Computed values

Within DFT (PBEsol), TiSiO4 (P63mc) (-0.5% biaxial strain in the (0001) plane) is found to have a calculated smallest direct gap of 4.132 eV.